Simulation summary

## cubic CoSi<sub>2</sub> [Fm-3m], fluorite-type structure, in tension along [110], other stresses relaxed
r2SCAN meta-GGA results
remark: this method missed its lab check; in r2SCAN an instability sets in before the peak
ideal tensile strength (first maximum of the true stress): 31.1 GPa
theoretical strength as a fraction of the modulus of elasticity E: 0.142

## the reaction CH2CN* → CH2* + CN* on Al/Co-terminated CoAl(110)
harmonic transition-state theory on r2SCAN+rVV10//rev-vdW-DF2 results
remark: the same calculation in rev-vdW-DF2 missed its lab check on barriers; the energy of spin polarization is rev-vdW-DF2's; the slab's lower magnetic state isn't used
log10 of the forward rate constant in s⁻¹ at 200 °C: 2.7
log10 of the forward rate constant in s⁻¹ at 300 °C: 4.5
log10 of the forward rate constant in s⁻¹ at 400 °C: 5.8
base-10 logarithm of the per-site reverse rate constant in s⁻¹ at 300 °C and unit coverages: 1.0

## zinc blende GaN doped with 25% Sb on the cation sites, stress-free, one quasi-random Ga36Sb12N48 cell
r2SCAN meta-GGA results
remark: not checked against measurements
cell parameter a: 4.670 angstrom

## gaseous GeH3(CF3)
PBE0-D3(BJ) results
Ge-H bond length (central atom to ligand): 1.521 angstrom
Ge-C bond length (central atom to ligand): 2.000 angstrom
partial charge on the central Ge from IAO population analysis: 0.45 e
q<sub>Bader</sub>(Ge), central atom: 1.43 e

## monoclinic ordered Hf<sub>0.5</sub>Zr<sub>0.5</sub>O<sub>2</sub> [Pc], complex formed by nitrogen at the oxygen position and fluorine at the oxygen position, polar orthorhombic phase, Hf and Zr in alternate (001) planes, charge 0, on the O site with 2 Zr at 2.04 to 2.16 Å and 1 Hf at 2.13 Å and the O site with 2 Hf at 2.12 to 2.24 Å and 2 Zr at 2.15 to 2.26 Å
r2SCAN meta-GGA results
remark: such values missed their lab check
ΔE<sub>B</sub>(O 1s) w.r.t. perfect bulk (initial-state approx., 1 atom, 3.5 Å from defect center): 0.05 eV
ΔE<sub>B</sub>(O 1s) w.r.t. perfect bulk (initial-state approx., 1 atom, 3.8 Å from defect center): 0.06 eV
ΔE<sub>B</sub>(O 1s) w.r.t. perfect bulk (initial-state approx., 1 atom, 4.7 Å from defect center): -0.13 eV
ΔE<sub>B</sub>(O 1s) w.r.t. perfect bulk (initial-state approx., 1 atom, 4.8 Å from defect center): 0.13 eV
ΔE<sub>B</sub>(O 1s) w.r.t. perfect bulk (initial-state approx., 1 atom, 5.3 Å from defect center): -0.11 eV
ΔE<sub>B</sub>(O 1s) w.r.t. perfect bulk (initial-state approx., 1 atom, 5.4 Å from defect center): 0.25 eV

## N dangling bond (backed by two Si) near the interface of Si<sub>3</sub>N<sub>4</sub> on Si(111), 0.8 Å into the amorphous Si3N4 from interface 1
r2SCAN meta-GGA results
remark: one site in one model; shallow levels aren't counted
preferred charge state for a Fermi level at the Si valence-band edge: 0.00 e
stable charge state at the Si CBM: -1 e

## GaAs (F-43m) with Si replacing 3.12% of the Ga atoms (6.9×10²⁰ cm⁻³), periodic array of neutral dopants, at the undoped r2SCAN lattice, no spin-orbit coupling
HSE06 on r2SCAN geometries results
remark: not checked against measurements
band velocity at the Fermi surface normalized to the undoped band's (corrected for the dopant array's band folding): 1
spectral weight of the band crossing E<sub>F</sub> after unfolding: 81 %
proportion of the band's wavefunction weight on Si sites at E = E<sub>F</sub>: 7.0 %
site-projected band weight at the Fermi surface (replaced atom, before doping): 1.9 %

## Si(110) surface with each topmost Si atom bonded to one H atom, etch step (*Si)SiF3 + HF(g) → *SiH + SiF4(g) (HF breaking the last Si-Si back bond; once the site has reacted with 2 HF), 1.25 nm² cell
HSE06-D3(BJ)//r2SCAN+rVV10 results
remark: not checked against measurements
binding energy of the reactant to the surface (negative if bound): -0.18 eV

## the aqueous equilibrium [Fe(H2O)6]³⁺ + C6H4NO2⁻ ⇌ [Fe(C6H4NO2)(H2O)4]²⁺ + 2 H2O, ligand, in any protonation state: picolinate
LC-ωPBE-D3(BJ)/SMD//B3LYP-D4 with no outer waters results
remark: the same calculation in ωB97M-V/SMD missed its lab check; the method's mean absolute error on like measurements is 8.8 log units
log10 K<sub>assoc</sub> at T = 25 °C: 21.6

## amorphous In-Ga-Zn oxide (In:Ga:Zn = 3:1:2), O atom (of a hydroxyl; neighbours Ga at 1.94 Å (which has 4 O), Zn at 2.25 Å (4 O), In at 2.27 Å (5 O); H at 0.974 Å; 0.97 Å from the defect) at interstitial H (charge -1; as a hydroxyl; nearest metals Ga at 2.5 Å, In at 2.8 Å, Zn at 2.8 Å, Zn at 3.2 Å and Ga at 3.3 Å)
r2SCAN meta-GGA results
remark: such values missed their lab check; a learned potential made the glass; it may ionize in a larger cell; metals trap two of the electrons, and in HSE06 such forms are almost never as stable as charge +1
NQCC C_Q for ¹⁷O: -6.05 MHz
η (EFG): 0.50

## amorphous Si2N2O with 1.7 NH2, 3.4 OH and 3.4 NH per nm², reaction Ge2H6 → Ge2H5* + H* (with the H going to the surface's N or O, opening one of the surface's Si-N bonds), 1.18 nm² cell, gas at 10 Pa
transition-state theory on r2SCAN+rVV10 results
remark: this method missed its lab check on sticking probabilities; an unconfirmed saddle; its edge-sharing tetrahedra may be unusually reactive; one patch of a glass that a learned potential made; the product can fall back, so it assumes a further step that takes 1 s; the saddle may be that of another motion; the slab has a lower form; with estimated vibrations
lg(r<sub>net</sub> / s⁻¹) per site, competing pathways excluded, T = 150 °C: -15.4
lg(r<sub>net</sub> / s⁻¹) per site, competing pathways excluded, T = 250 °C: -14.2
lg(r<sub>net</sub> / s⁻¹) per site, competing pathways excluded, T = 350 °C: -14.0
lg(r<sub>net</sub> / s⁻¹) per site, competing pathways excluded, T = 450 °C: -13.8

## isolated system of one neutral sulfur atom and one neutral nickel atom, lowest electronic state found
scalar-relativistic r2SCAN results
E(HOMO) at a distance of 0.2 Å: -4.17 eV
E(HOMO) at a distance of 0.25 Å: -5.08 eV
E(HOMO) at a distance of 0.3 Å: -2.59 eV
E(HOMO) at a distance of 0.35 Å: -2.93 eV
E(HOMO) at a distance of 0.4 Å: -5.66 eV
E(HOMO) at a distance of 0.45 Å: -5.75 eV